With r2SCAN+rVV10, we obtain for monoclinic SiTeS (P2_1/c) a calculated band gap of the free-standing monolayer of 2.37 eV.
Calculations on trigonal ScHf15Ti16Al16 (P-3m1) with r²SCAN yield an atomic volume of 18.2 Å³/atom.
Calculations on the (010) surface of Ca2AlGe2 (Ibam) with r²SCAN yield a DFT-r2SCAN adsorption energy of atomic hydrogen of -0.27 eV.
Calculations on SrBi4O8 (P-1) with r²SCAN yield a total magnetic moment per atom of 0.00 Bohr magnetons per atom.
Calculations on triclinic RhSb7Te16F48 (P1) with r2SCAN+rVV10 yield a calculated band-gap energy of 0.29 eV.
Calculations on orthorhombic barium monosilicide (Cmcm) with r2SCAN+rVV10 yield a shear modulus of 21 GPa and a Young's modulus E of 52 GPa.
With r²SCAN, we obtain for the (2-10) surface of Co2Ni13 (P-1) (remark: on (2−10), next to Co and Ni) a H2O dissociated-state energy with the fragments next to each other (r2SCAN meta-GGA) of -1.05 eV.
With r2SCAN+U+rVV10, we obtain for the (0001) surface of trigonal Ti2V4O9 (P-3c1) a surface energy of 1.80 J/m2.
With r²SCAN, we obtain for monoclinic ZnBeSi2N4 (Pc) an interband spacing to the next-higher band at the electron band edge of 1.33 eV, a smallest separation ΔE_min to the next band for near-edge hole states of 0.00 eV, an effective hole mass mh* along the direction of smallest mass of 0.85 m₀, a mh* along the heaviest direction of 3.79 m₀, a depth of the highest opposite-spin valence state below the valence band maximum of 0.00 eV and a splitting between the top two valence bands at the VBM of 0.01 eV.
Calculations on LiCu2Zn2 (I4/mmm) with r²SCAN yield a specific surface energy of the easiest face in its most favourable termination of 0.61 J/m2 and an electron work function for the energetically most favorable surface orientation and termination of 3.14 eV.
Calculations on trigonal MgBe2P2 (P-3m1) with derived from HSE06, and from the study of doping limits (r2SCAN+rVV10, against HSE06's band edges) yield a separation of the n-type and p-type Fermi-level pinning energies of 1.91 eV.
With r2SCAN with the RPA's correction, we obtain for a neutral Au vacancy in orthorhombic BaSrAuSi3 (Fmmm) a V_Au formation energy (RPA-corrected) of 2.11 eV.
Calculations on monoclinic Nb2PtTe6 (C2/m) with r2SCAN+rVV10 yield a density ρ of 7.74 g/cc, an E_compound − E_competing phases of 38 meV atom⁻¹, an E_coh of 4.32 eV/atom and a DOS at the Fermi level of 0.21 per eV per atom.
With HSE06, as a correction to r2SCAN+rVV10, we obtain for the (100) surface of HfSnO4 (Cmmm) a HSE06 ionisation potential (IP) of 8.67 eV and a HSE06 electron affinity of the most stable surface of 4.51 eV.
Calculations on tetragonal Ir4Zn3Si (I4/mmm) with r²SCAN yield a √⟨v_F²⟩ of 9.79 10⁵ m/s, an unscreened plasma frequency along a of 6.72 eV, a ħω_p,b of 6.72 eV and a Drude plasma frequency for E ∥ c of 6.32 eV.
Calculations on MgInGaO4 (R3m) with evGW0 from r2SCAN yield a minimum direct band gap (evGW0) of 4.71 eV.